Calculated properties

silver(I) dicyanamide (AgC₂N₃) in Cmcm, #63 | r2SCAN+D3(BJ) (remark: doubtful) | lattice constant c: 16.06 Å
BaRh₂Sn in P6₃/mmc, #194 | DFT (r2SCAN) (remark: doubtful) | lattice constant c: 11.19 Å